Computed values

1. Pt3Ni2Au in P4/mmm, tetragonal, 2.5 GPa: EAM (force field) volume 13.6 Å³/atom
2. Mg2AgGaTe4 in I-42m: r2SCAN lowest optical phonon at the zone centre (negative if imaginary) 40.11 cm⁻¹
3. LaLuO3 in Pnma, -1% biaxial strain in the (001) plane: HSE06 calculated smallest direct gap 6.315 eV; vs experiment: unstrained LaLuO3 (perovskite, Pnma): optical gap 5.6 eV
4. Ru2IrNi2Al5 in P4mm, tetragonal: r2SCAN formation energy -0.78 eV/atom
5. Sc4Se3STe2 in C2, -2% biaxial strain in the (010) plane: HSE06 calculated band gap 1.29 eV
6. InGaPSb in Cm: PBEsol formation energy -0.15 eV/atom
7. Cd2Mg2S3Se in Amm2, orthorhombic: PET-MAD-S 1.6 (machine-learned potential) shear modulus (Hill average) 18.01 GPa, Young's modulus (Hill average) 48.81 GPa, Poisson's ratio (Hill average) 0.355, longitudinal speed of sound in a polycrystal 4.622 km/s, transverse speed of sound in a polycrystal 2.189 km/s, elastic Debye temperature 251.5 K
8. TiReSSe3 in P3m1, trigonal: PBEsol net magnetic moment 0.08 μB/atom
9. Rb2InLaS4 in P2/m: SCAN (remark: doubtful: it includes the strain energy of another functional's geometry) formation energy -1.59 eV/atom
10. AuBiS2 in R-3m, rhombohedral, (0001) biaxial strain, ε = -1.5%: PBEsol lowest optical phonon at the zone centre (negative if imaginary) 42.95 cm⁻¹, mean electronic relative permittivity 10.11, long-wavelength refractive index (mean over directions) 3.180
11. CdZn4Se4Te in R3m, +1.6% biaxial strain in the (11-20) plane, other dimensions held: Stillinger-Weber (force field) energy relative to the unstrained cell 5.856 meV/atom, mean in-plane stress, positive in tension 2.316 GPa
12. Be3SO2 in Cmc2_1, orthorhombic: rVV10 bulk modulus 154 GPa
13. A15 V3Si, [110] axis strained uniaxially by -3%: r2SCAN density of states within about 0.2 eV of the Fermi level 1.244 states/eV per atom, energy relative to the unstrained cell 3.311 meV/atom, uniaxial stress, positive in tension -4.721 GPa
14. Cr2Ir in Fd-3m, cubic: optPBE-vdW density of states within about 0.2 eV of the Fermi level 0.762 states/eV per atom
15. NaCd2InBr6 in R3, rhombohedral: r2SCAN+rVV10 formation energy -1.26 eV/atom
16. ScHfIr2 in I4/mmm, tetragonal: PBEsol calculated band gap 0.00 eV